Simulation summary

Task: estimate the HISS result for an interfacial Si dangling bond with two Si and one Ge neighbours at HfO2/SiO2 on Si0.75Ge0.25(001) coherently strained to Si (0.4 Å into the Si0.75Ge0.25 from interface 1, the upper (001) face of Si0.75Ge0.25 against SiO2, total charge +1, reaction: Si-H → bare Si + H in a nearby bond) (remark: one path at one site in one model; the products have a lower arrangement; the same calculation in HSE06 missed its lab check).
Answer: energy of the final state relative to the neutral passivated site alone and a hole at the valence edge of Si0.75Ge0.25 1.85 eV